polar orthorhombic hafnium(IV) oxide (Pca2₁), Mg incorporated on the Hf sublattice neighboring N incorporated on the O sublattice, charge +2, spin 1/2, on the O site with 3 Hf at a mean 2.10 Å, about C1 symmetry, nucleus: Mg with 6 O at 1.93 to 2.36 Å and 1 N at 2.29 Å, part of the defect, 2.29 Å from the atom with the most spin
functional: DD-PBE0 on HSE06 geometries
remark: the electron may be partly the host's own; the isotropic part lacks core polarization
isotropic hyperfine constant a(²⁵Mg): 2.01 MHz
b(²⁵Mg) = (A∥ − a)/2: 0.18 MHz

Ru(CH2CHCHCH2)(PhEt) adsorbed on Ru(10-15) precovered with 11.8 H per nm², 1.69 nm² cell, PhEt: ethylbenzene
functional: rev-vdW-DF2
remark: this method missed its lab check on clean surfaces; an adsorbate's ring lies on the surface, and has nearly left its metal
adsorption energy (negative values indicate binding): -3.06 eV
change in adsorption energy relative to the clean surface (positive = weaker binding): 1.45 eV